Calculated properties

Within a collision-limit estimate on PBE0-D3(BJ), the gas-phase reaction PCl2(NiPr2) → PCl2 + NiPr2 (remark: not checked against measurements) is found to have a maximum possible log10 k∞ at 200 °C, k∞ in s⁻¹ of -11.3, a maximum possible log10 k∞ at 300 °C, k∞ in s⁻¹ of -5.8 and a maximum possible log10 k∞ at 400 °C, k∞ in s⁻¹ of -1.9.